With r²SCAN+rVV10, we obtain for Si₂₄.₄Y₁₀.₂Al₃O₄₉.₉N₁₂.₅ glass (remark: a learned potential made the glass) a mass per unit volume of 3.41 g/cm^3. With DFT-r2SCAN, we obtain for Ni-Zr-P glass (27 at.% Zr and 25 at.% P, balance Ni) (remark: a learned potential made the glass; this method failed its lab check) a κ_total at 300 K of 3.70 W/(m K), a ke (T = 300 K) of 3.09 W/(m K) and a lattice thermal conductivity κL at 300 K of 0.61 W/(m K).